Computed values

| Compound | Symmetry | Theory | Result | observed |
|---|---|---|---|---|
| strontium tantalum oxynitride (SrTaO$_2$N) | C222$_1$ | DFT-r2SCAN | conduction-band effective mass along a 0.38 m₀; effective mass of electrons along the crystallographic c axis 0.43 m₀; electron effective mass along b 2.1 m₀ | - |
| SrZnSbH | P4/nmm | DFT-r2SCAN | onset of interband transitions 2.14 eV; solar absorptivity of the opaque material 64 %; luminous transmittance of a 10 nm thick film 46 %; width of the energy range where the principal components of Re ε differ in sign 0.00 eV; average interband dielectric loss factor ε″ over the 800–2500 nm band 0.03 | - |
| CuAlAsO | P4/nmm | DFT-r2SCAN | number of 3d electrons per copper atom in filled states 9.7; occupied Cu 3d band center relative to the Fermi level -3.31 eV; number of 3p electrons per aluminum atom in filled states 0.9; occupied Al 3p band center relative to the Fermi level -6.17 eV; number of 4s electrons per arsenic atom in filled states 1.7; occupied As 4s band center relative to the Fermi level -10.89 eV | - |
| ScCrAsO$_6$ | P4$_2$nm | r2SCAN+U shifted to the HSE06 gap | theoretical absorption onset energy minus bandgap 0.05 eV; direct absorption edge (α = 10 μm⁻¹) 2.00 eV; 589 nm absorption coefficient due to k-conserving transitions 16 per μm; ideal PCE at 0.5 μm absorber thickness (direct transitions only) 28.5 % | - |
| pyrochlore calcium pyroniobate | - | DFT-r2SCAN | compression modulus 155 GPa | - |
| zinc-blende AlP | F-43m | r2SCAN shifted to the HSE06 gap | 589 nm absorption coefficient due to k-conserving transitions 0.00 per μm; ideal PCE at 0.5 μm absorber thickness (direct transitions only) 0.0 % | - |
| Rb$_3$KMn$_2$Cl$_8$ | P$\bar{3}$m1 | r2SCAN+U+rVV10 | distance between the nearest manganese and chlorine atoms 2.30 Å; distance between the nearest potassium and chlorine atoms 2.91 Å; distance between the nearest rubidium and chlorine atoms 3.09 Å | - |
| YHfPd$_6$ | P4/mmm | DFT-r2SCAN | interband ε$_2$ at 3 eV 23; interband ε$_2$ at 5 eV 9.2 | - |
| RbBaPuCl$_6$ | P$\bar{3}$1c | DFT-HSE06 | theoretical minimum direct band gap 3.70 eV | - |
| Zn$_2$(O$_2$)F$_4$ | C2/m | r2SCAN+rVV10 | enthalpy of formation -1.89 eV atom⁻¹ | - |
| TaNbV$_2$O$_6$ | R3 | r2SCAN+U | avg. Bader vol. (Ta) 9.3 Å³; avg. Bader vol. (Nb) 11.8 Å³; avg. Bader vol. (V) 9.4 Å³; avg. Bader vol. (O) 12.2 Å³ | - |
| Cs$_2$MnNp$_2$Se$_6$ | C2/m | r2SCAN+rVV10 shifted to the HSE06 gap | long-wavelength refractive index 2.36; electronic contribution to the dielectric constant 5.59; optical constant n at 589 nm 2.46; birefringence in the long-wavelength limit 0.285; Δn(589 nm) 0.476; direct absorption edge (α = 1 μm⁻¹) 1.88 eV | - |
| ScB$_2$C$_2$ | Pbam | DFT-r2SCAN | modulus of elasticity in shear 160 GPa; elastic modulus 379 GPa; negative ratio of transverse to axial strain 0.18; volumetric mass density 3.26 g/cm^3; bulk modulus 175 GPa; universal anisotropy index A^U 1.9 | density = 3.35 g/cm³ (from unit cell) |
| Mg2Ti3O8 | P63mc | DFT-r2SCAN | compression modulus 153 GPa | - |
| cyanochroite (K$_2$Cu(SO$_4$)$_2$·6H$_2$O) | - | DFT-r2SCAN | elastic tensor component C$_{11}$ 45.5 GPa; elastic tensor component C$_{12}$ 19.7 GPa; elastic tensor component C$_{13}$ 24.1 GPa; elastic tensor component C$_{22}$ 40.8 GPa; elastic tensor component C$_{23}$ 16.2 GPa; elastic tensor component C$_{33}$ 39.9 GPa | - |
| Fr$_2$LiAmI$_6$ | Fm$\bar{3}$m | r2SCAN+rVV10 | E_above_hull 0.0 meV atom⁻¹; volumetric mass density 5.61 g/cm^3; formation energy with SOC -1.537 eV atom⁻¹ | - |